First-principles data

Within r2SCAN, MnCo (Imma) is found to have an absorption cross section per unit volume of a small sphere in water from 400 to 700 nm of 13 μm²/μm³ and an absorption cross section per unit volume of a small sphere in water from 700 to 1350 nm of 7.0 μm²/μm³.